{"formula": "AlMe3 adsorbed on hydroxylated monoclinic HfO2(001), with 7.6 bridging OH per nm²", "case": "coverage 0.95 per nm², intact", "xc": "RPBE-D3//r²SCAN+rVV10", "remark": "not checked against measurements", "adsorption energy (against half a free Al2Me6 molecule) [eV]": -0.94}
{"formula": "α-quartz SiO2", "sg": "P3221", "case": "As on Si's site next to Mg on Si's site, charge 0, spin 1/2, about C1 symmetry, nucleus: O with 1 Si at 1.61 Å and 1 Mg at 1.90 Å, with the most spin", "xc": "HSE", "remark": "HSE06, which gave the structure, may spread the hole too far", "net p spin on the atom (in its PAW sphere) [electrons]": 0.470}
{"formula": "OH-terminated amorphous Al2O3 (7.2 OH nm⁻²)", "case": "reaction O-[C3H9Si]* + Mo(NtBu)2(NMe2)2 → O-Mo(NtBu)2(NMe2)* + [C3H9Si]NMe2 (Mo(NtBu)2(NMe2)2 = bis(tert-butylimido)bis(dimethylamido)molybdenum) at a full inhibitor layer of (dimethylamino)trimethylsilane (bound by SiMe3(NMe2) + H* → SiC3H9* + C2H7N; 2.7 per nm²), 1.11 nm² periodic slab, gas held at 10 Pa", "xc": "transition-state theory on r²SCAN+rVV10", "remark": "not checked against measurements; crowded by its periodic images; one patch of a glass that a learned potential made; the slab has a lower form; with estimated vibrations", "Arrhenius activation energy of the reaction from the adsorbed state (250 °C) [eV]": 2.21, "log10 of the prefactor of the reaction from the adsorbed state in s⁻¹ (250 °C)": 10.2, "log10 of the rate constant of the reaction from the adsorbed state in s⁻¹ (250 °C)": -11.2}
{"formula": "Ti at the coincidence interface of Cu(111) with Ta-terminated WC-type TaN(0001)", "case": "one solute atom per 0.66 nm², matched at 4:3 surface cells, rotated by 30°, TaN strained by -0.6% and -0.6%", "xc": "RPBE", "remark": "not checked against measurements; an idealized interface, with no sites tried inside the TaN", "segregation energy from a substitutional site in bulk Cu (negative if bound) (most stable site) [eV]": -0.36}
{"formula": "bare GaN(10-10)", "case": "surface Ga atom (bonded to 3 N, and to Cl of the adsorbate; 0.1 Å above the adsorbate-free surface's top heavy atom) beside reacted BCl3 (split into BCl2 (on N) and Cl (on Ga)), coverage 1.01 per nm²", "xc": "HSE06 ΔSCF on r²SCAN+rVV10 geometries", "remark": "its lab check passed, but had no case like this; other products may be lower", "core-level Ga 2p3/2 binding-energy shift (relative to the substrate's own line) [eV]": 0.01}
{"formula": "RuAl(110) in the CsCl structure with 8.0 × 10^14 C atoms/cm², deposited at random and then annealed", "case": "averaged over 2 independent structures, in-plane cell area 101 Å²", "xc": "r²SCAN", "mean Al-C bond length between added atoms and the substrate [Å]": 2.13, "mean Ru-C bond length between added atoms and the substrate [Å]": 1.96}
{"formula": "reaction MoH(EtCp)* → Mo(EtCp)* + H* on Mo(110)", "xc": "rev-vdW-DF2", "Mo-H distance in the transition state (breaking bond) [Å]": 2.68, "magnitude of the transition state's imaginary frequency (rigid slab) [cm-1]": 394, "net Bader charge on the adsorbate in the transition state [e]": -0.35, "zero-point correction to the forward barrier [eV]": 0.11}
{"formula": "gas-phase electron-impact dissociative ionization e + CH2FCH=CH2 → H⁺ + CHFCHCH2 + 2e", "case": "parent molecule: 3-fluoropropene", "xc": "r²SCAN-D4//ωB97X-D3(BJ)", "thermochemical threshold energy at 0 K [eV]": 16.84}
{"formula": "CH3CH(O)CH2NCH on Ni-terminated δ-Ni2Si(100), indexed with b < a < c", "xc": "optB88-vdW//rev-vdW-DF2", "remark": "the same calculation in rev-vdW-DF2 missed its lab check", "formation energy (against CH4(g), NH3(g), H2O(g) and H2(g)) [eV]": 3.13}
{"formula": "thermal ALD of Ir on Ir(111) from IrCl(CO)3, then N2O", "case": "doses: 10 Pa for 2 s then 100 Pa for 10 s, with 5 s purges", "xc": "a mean-field microkinetic model on rev-vdW-DF2 (worse than guessing on published processes)", "remark": "this model missed its lab check; the model has no sink for the precursor's carbon, so any that stays limits growth; by-products leave only because the model's crowding weakens their binding; unlimited, CVD-like growth from an endless supply of gas; the outcome rests on a by-product's vapour pressure, which is very unsure", "net Ir growth per cycle (400 °C) [atoms/nm²]": 2200}
{"formula": "a-SiN:H with 20 at.% H (Si44N62H26 model)", "case": "one NH3 molecule, passing through one cell's bottleneck ring (7 Si, 7 N), centered 1.45 Å from the nearest glass atom before insertion, nearest contact H···H = 1.67 Å", "xc": "r²SCAN+rVV10", "remark": "the glass is a bond-switching model; bonds of the glass change; for the intact gas, which may also react with the glass; a lower path may be missing", "length of the hop over the barrier [Å]": 4.4, "largest net move of an atom of the glass in the hop over the barrier [Å]": 2.9, "barrier of that single hop from its shallower side (at coarser settings) [eV]": 1.55, "barrier of that single hop from its deeper side (at coarser settings) [eV]": 2.85}
{"formula": "amorphous InGaZnO4", "case": "Ga atom (neighbours O at 1.89, 1.93, 1.99, 2.03, 2.05 and 2.11 Å; nearest metal Ga at 2.86 Å; 4.51 Å from the defect) at an O vacancy (charge +1; the missing O was bonded to 2 Ga and 1 Zn; nearest metals Ga at 1.7 Å, Ga at 1.8 Å, Zn at 2.0 Å, In at 3.7 Å and Zn at 3.8 Å)", "xc": "r²SCAN", "remark": "not checked against measurements; a learned potential made the glass; this method's Ga and In couplings were 30 to 70% too small in two measured radicals; the isotropic part lacks core polarization; this form is never the stable one in HSE06", "isotropic ⁶⁹Ga hyperfine coupling [MHz]": 41.1, "principal ⁶⁹Ga hyperfine value (smallest in size) [MHz]": 39.7, "principal ⁶⁹Ga hyperfine value (middle in size) [MHz]": 39.8, "principal ⁶⁹Ga hyperfine value (largest in size) [MHz]": 43.7}